## clean GaAs(110), surface As atom (bonded to Ga, and to F and Cl of the adsorbate; 2.0 Å above the adsorbate-free surface's top heavy atom) beside reacted ClF3 (split into Cl (on As), F (on As) and 2 × F (on Ga)), areal coverage of 0.74 per square nanometer
r2SCAN+rVV10 results
remark: other products may be lower
interatomic distance between bonded As and Ga atoms: 2.49 Å
As(surface)-F(adsorbate) bond distance: 1.78 Å
As(surface)-Cl(adsorbate) bond distance: 2.22 Å